Calculations on a neutral S atom on Si's site in Si(001)-(2×1)-H surface with the in-plane lattice strained −1.5% from its unstrained value (2.29 nm² surface cell) with r2SCAN+rVV10 (remark: this method missed its lab check; the dopant has lost some of that site's bonds) yield an energy change on moving the atom from the ninth to the second layer of -0.17 eV.